Calculated properties

| compound | case | theory | ionization potential [eV] |
|---|---|---|---|
| PbCl2-type BaI2(001) surface | 16.3 Å thick film | DFT-PBE | 5.95 |